Computed values

Formula & Space group & Case & Functional & Result \\
\hline
Ba2Eu2Bi2O & I4/mmm, no. 139 & - & r²SCAN+rVV10 & density 7.38 g/cm³; ΔE vs. competing phases -59 meV per atom; cohesive energy 4.24 eV per atom; DOS(E_F) 0.07 per eV per atom \\
double perovskite La2NiRuO6 & - & - & r²SCAN+U & density 7.19 g/cm³; ΔE vs. competing phases -20 meV per atom \\
LaRe2Ru2Si2 & Cmmm, no. 65 & no spin & r2SCAN meta-GGA & density 10.87 g/cm³; cohesive energy 6.50 eV per atom; DOS(E_F) 0.255 per eV per atom \\
Pt2Te3 & R-3m, no. 166 & - & optB86b-vdW & density 9.89 g/cm³; ΔE vs. competing phases 53 meV per atom; DOS(E_F) 0.40 per eV per atom \\
VSb & Cmcm, no. 63 & no spin & r2SCAN meta-GGA & density 7.22 g/cm³; cohesive energy 3.57 eV per atom; DOS(E_F) 1.382 per eV per atom \\
MnV4N5 & Cmcm, no. 63 & - & r2SCAN meta-GGA & density 6.33 g/cm³; ΔE vs. competing phases 52 meV per atom; cohesive energy 5.74 eV per atom; DOS(E_F) 0.13 per eV per atom \\
RbCrO2 & P63/mmc & - & r²SCAN+U & density 5.41 g/cm³ \\
KLiIr2Te4 & P-3m1, no. 164 & - & r2SCAN meta-GGA & density 7.79 g/cm³; cohesive energy 3.85 eV per atom \\
Mn(OH)4 & Pc & - & r²SCAN+rVV10 & density 3.24 g/cm³; ΔE vs. competing phases 74 meV per atom; cohesive energy 4.02 eV per atom \\
RbAlSe2 & I-42d & - & r²SCAN+rVV10 & density 3.82 g/cm³; ΔE vs. competing phases 64 meV per atom; cohesive energy 3.79 eV per atom \\
CoFe2CrO6 & R3 & - & r²SCAN+U & density 5.46 g/cm³ \\
Ca5IrSi2 & Fmmm, no. 69 & - & r2SCAN meta-GGA & density 3.55 g/cm³; ΔE vs. competing phases 92 meV per atom; cohesive energy 3.83 eV per atom; DOS(E_F) 0.28 per eV per atom \\
Li2PdCl4 & I4/mmm, no. 139 & - & r²SCAN+rVV10 & density 3.40 g/cm³; cohesive energy 3.33 eV per atom \\
Ti3GaB2 & Pmmm, no. 47 & - & DFT (PBE) & density 5.25 g/cm³; ΔE vs. competing phases 42 meV per atom; cohesive energy 5.85 eV per atom; DOS(E_F) 0.43 per eV per atom \\
CaIrGe & Pnma, no. 62 & - & r2SCAN meta-GGA & density 8.99 g/cm³; cohesive energy 5.09 eV per atom; DOS(E_F) 0.47 per eV per atom \\
Cs2FeF6 & I4/mmm, no. 139 & - & DFT (PBE) & density 3.74 g/cm³; ΔE vs. competing phases 15 meV per atom; cohesive energy 3.94 eV per atom \\
Co6P & P4/mmm & - & r2SCAN meta-GGA & density 8.20 g/cm³; ΔE vs. competing phases 156 meV per atom; cohesive energy 4.57 eV per atom; DOS(E_F) 0.93 per eV per atom \\
TeClF5 & P-1, no. 2 & - & r²SCAN+D4 & density 3.48 g/cm³ \\
GePN3 & Cc, no. 9 & - & r2SCAN meta-GGA & density 4.03 g/cm³; cohesive energy 4.60 eV per atom \\
CsCoPdF5 & Imma, no. 74 & - & r²SCAN+U & density 4.99 g/cm³; ΔE vs. competing phases -14 meV per atom \\
Mo2O5 & C2/m, no. 12 & - & r²SCAN+U & density 4.34 g/cm³; ΔE vs. competing phases 92 meV per atom \\
Hf2Rh5AlB2 & P4/mbm, no. 127 & - & DFT (PBE) & density 11.30 g/cm³; ΔE vs. competing phases 52 meV per atom; cohesive energy 6.62 eV per atom; DOS(E_F) 0.41 per eV per atom \\
half-Heusler TiPtSn & F-43m, no. 216 & no spin & r2SCAN meta-GGA & density 10.14 g/cm³; cohesive energy 5.48 eV per atom \\
Ni5ZnP & P4/mmm, no. 123 & - & r2SCAN meta-GGA & density 8.23 g/cm³; ΔE vs. competing phases 5 meV per atom; cohesive energy 4.34 eV per atom; DOS(E_F) 0.77 per eV per atom \\